Simulation summary

| Formula | Space group | Theory | Formation energy [eV/atom] |
|---|---|---|---|
| Sc4Se (scandium selenide) | Cmce, no. 64 | PBEsol | -0.52 |